Calculated properties

1. orthorhombic CuAl2Si2O7F2 [Pnma]: r2SCAN+U mean net atomic charge of Cu from Bader analysis 1.28 e, mean net atomic charge of Al from Bader analysis 2.62 e, mean net atomic charge of Si from Bader analysis 3.33 e, mean net atomic charge of O from Bader analysis -1.62 e, mean net atomic charge of F from Bader analysis -0.91 e
2. monoclinic Cu3Ag [C2/m]: DFT-r2SCAN (remark: metallic, and in good metals electrons carry most of the heat) ratio of bulk to shear moduli (K/G) 3.75, longitudinal speed of sound 4.44 km s⁻¹, transverse acoustic velocity 1.97 km s⁻¹, average speed of sound 2.23 km s⁻¹, Θ_D 282 K, minimum lattice thermal conductivity κ_min 0.85 W/m-K